First-principles data

rhombohedral GaBSb2 in R3m was studied in LDA (remark: doubtful), where its DOS within ~0.2 eV of EF equals 0.065 states/eV per atom.
Within HSE06, a sheet of ε-GaTe in P-6m2 (3 layers) is found to have an electron affinity (EA) of 3.82 eV.